DFT results

| crystal | space group | system | method | remark | result |
|---|---|---|---|---|---|
| MnFe2Rh9 | P4/mmm | neutral Rh vacancy defect (VRh) (site 1 of 4), 48 atoms per supercell, pure elements as reference | r2SCAN | not the ground state | E_form 1.93 eV |
| Na2Li3SbO5 | Cm | - | HSE06 | - | theoretical bandgap energy 4.19 eV |
| La2Y3GaSe4 | Cm | - | r2SCAN | doubtful: it includes the strain energy of another functional's geometry | enthalpy of formation -1.87 eV per atom |
| InAlBP3 | P3m1 | - | r2SCAN | - | volume per atom 19.2 Å³ per atom |